Calculated properties

Zr-site Al near the a-ZrO₂/a-Al₂O₃ interface, 2.7 Å into the amorphous ZrO2 from interface 1, at a site bonded to 8 O / TASK (remark: one site in one model; shallow levels aren't counted; includes a wider rearrangement of the stack) / equilibrium charge state for E_F = E_VBM of a-ZrO₂: 1 e / charge state of lowest formation energy at the conduction band minimum of amorphous ZrO₂: -1 e